Calculated properties

When Ba on Hf's site next to S on O's site in monoclinic HfO2 [P21/c] (charge +1, spin 1/2, on the O site with 3 Hf at a mean 2.08 Å, about C1 symmetry, nucleus: Ba with 7 O at 2.34 to 3.36 Å and 1 S at 2.84 Å, part of the defect, 2.84 Å from the atom with the most spin) is calculated with r²SCAN on HSE06 geometries (remark: this charge is never the stable one), the net spin within the atom's Voronoi cell is 0.024 electrons.